Calculated properties

Formula; System; Functional; Remark; Energy (enthalpy) relative to AbbA BccB stacking [meV per unit cell]
GaS homobilayer, both layers in the same orientation, stacked AbbA AbbA; under a vertical pressure of 4 GPa, sites lettered from the bottom, anions in capitals; HSE06-D3(BJ) on r2SCAN+rVV10 geometries; "not checked against measurements; sensitive to the layer spacing, which this method didn't relax"; 252.54